First-principles data

When Zr2PdGe2 (space group C2/m) is calculated with r²SCAN, the density of states within about 0.4 eV of the Fermi level is 0.455 states/eV per atom.